Calculated properties

HSE06-D3(BJ)//r²SCAN+rVV10 run on hydroxylated α-cristobalite SiO2(101) (single silanols, 4.9 OH/nm²), reaction O-H* + TiBr4 → O-TiBr3* + HBr (first ligand exchange), slab area 1.63 nm² per cell (remark: r2SCAN+rVV10 missed its lab check on barriers) finished: E_a (from the adsorbed state) = 0.66 eV, transition-state energy relative to the separated reactants = -0.18 eV, reverse activation energy relative to the adsorbed products = 0.72 eV, effective barrier with desorption included (largest climb from any state to a later one along the reaction path) = 0.66 eV